Computed values

Q: What does optB88-vdW//r2SCAN+rVV10 give for the reaction O-[C3H9Si]* + GaMe3 → O-GaMe2* + [C3H9Si]Me (GaMe3 = trimethylgallium) at a full inhibitor layer of (dimethylamino)trimethylsilane (bound by SiMe3(NMe2) + H* → SiC3H9* + C2H7N; 2.5 per nm²), less one molecule per cell, on amorphous HfO₂ surface bearing 6.7 OH groups per nm² (surface cell area 1.19 nm²) (remark: not checked against measurements; one patch of a glass that a learned potential made)?
A: The TS energy relative to separated reactants is 1.25 eV, the barrier height measured from the adsorbed state is 2.36 eV, the reaction energy from the separated reactants to the adsorbed products is -0.34 eV and the reaction energy to the fully separated products, referenced to the separated reactants is 0.25 eV.

Q: What does transition-state theory on r2SCAN+rVV10 give for the reaction [C2H5S]* + Ru(tmm)(CO)3 → [C2H5S]Ru(tmm)(CO)2* + CO (Ru(tmm)(CO)3 = tricarbonyl(trimethylenemethane)ruthenium) at a full inhibitor layer of diethyl sulfide (bound by Et2S → C2H5S* + C2H5*; 2.2 per nm²) on clean TiN (100) facet (at a gas pressure of 10 Pa, in a 1.78 nm² simulation cell) (remark: not checked against measurements; a higher saddle may lie on the way; an unconfirmed saddle; other bonds change too; the separated products may be too high; with estimated vibrations)?
A: The log10 of the net rate per site in s⁻¹ at 150 °C, for this reaction in the absence of competing ones is -12.7, the log10 of the net rate per site in s⁻¹ at 250 °C, for this reaction in the absence of competing ones is -10.7 and the log10 of the net rate per site in s⁻¹ at 350 °C, for this reaction in the absence of competing ones is -9.4.